Computed values

| Compound | Symmetry | Case | Method | Remark | Result |
|---|---|---|---|---|---|
| monoclinic HfO2 | P21/c | F on O's site next to interstitial H, charge -2, at a 4-fold site of O, C1 symmetry, local vibrational mode: the highest of 3 | HSE06 at r2SCAN's lattice | - | harmonic vibrational frequency 1702 cm⁻¹ |
| (0001)-oriented SiC (4H polytype) with one hydrogen atom bonded to each uppermost silicon atom | - | band of the Hf-Cl stretch of Cl bonded to Hf (mixed with the motion of the slab's own bonds; 2 modes per cell) at the reacting site after the step Si-H* + HfCl4 → Si-HfCl3* + HCl, 1.0 nm² cell | rev-vdW-DF2 | the product may have lower forms; less sure, as it couples to atoms that were held | intensity-weighted band center in the harmonic approximation 363 cm⁻¹ |
| 2×1-reconstructed (100) face of silicon with each row consisting of identically oriented OH–Si–Si–H dimers | - | band of the C-H stretch of CH2 bonded to C and N (the higher in wavenumber of 2 such; one mode per cell) at the reacting site after the step O-H* + Hf(NEtMe)4 → O-Hf(NEtMe)3* + HNEtMe, 1.2 nm² cell | rev-vdW-DF2 | the product may have lower forms | harmonic frequency 2938 cm⁻¹ |
| β-Si$_{3}$N$_{4}$(0001) with surface densities of 6.0 nm⁻² for NH$_{2}$ and 6.0 nm⁻² for NH | - | band of the symmetric Si-C stretch of CH3 bonded to Si (mixed with the Si-N stretch of N bonded to two C and Si; one mode per cell) at the reacting site after the step N-H* + SiMe2(NMe2)2 → N-SiMe2(NMe2)* + HNMe2, 1.5 nm² cell | GGA-PBEsol | such values missed their lab check in r2SCAN+rVV10; the product may have lower forms | harmonic frequency 671 cm⁻¹ |
| gaseous YH2⁺ | - | singlet, cation of: yttrium dihydride | ωB97X-D3(BJ) | - | harmonic frequency 1 of 3 (lowest to highest) 531 cm⁻¹; harmonic frequency 2 of 3 (lowest to highest) 1669 cm⁻¹; harmonic frequency 3 of 3 (lowest to highest) 1711 cm⁻¹ |
| InGaZnO4 | P2/m | Si on Ga's site next to interstitial O, Ga and Zn ordered in rows, charge -1, C1 symmetry, local vibrational mode: the 2nd highest of 4 | r²SCAN | its lab check passed, but had no case like this | harmonic vibrational frequency 902 cm⁻¹; harmonic wavenumber for ²⁸Si → ³⁰Si isotopic substitution at the Si atom of the defect 893 cm⁻¹ |
| monoclinic zirconium dioxide | P2$_{1}$/c, monoclinic | lanthanum–hydrogen defect pair (La$_\text{Zr}$–H$_\text{i}$), charge 0, C1 symmetry, local vibrational mode: the 2nd highest of 2, a bend or wag of H across its bond to O | RPBE at r2SCAN's lattice | the structure may be metastable in r2SCAN | harmonic vibrational frequency 1115 cm⁻¹ |
| α-aluminum oxide | - | nitrogen–hydrogen defect pair (N$_\text{O}$–H$_\text{i}$), charge +1, C1 symmetry, local vibrational mode: the 2nd highest of 2, a bend or wag of H across its bond to N | HSE06 at r2SCAN's lattice | - | harmonic vibrational frequency 1141 cm⁻¹ |